First-principles data

crystal & method & remark & log10 of an upper bound on the high-pressure rate constant in s⁻¹ (200 °C) & log10 of an upper bound on the high-pressure rate constant in s⁻¹ (300 °C) & log10 of an upper bound on the high-pressure rate constant in s⁻¹ (400 °C) \\
\hline
gas-phase reaction In(SiH3)Cl2 → InCl2 + SiH3 & a collision-limit estimate on PBE0-D3(BJ) & not checked against measurements & -9.1 & -4.3 & -0.9 \\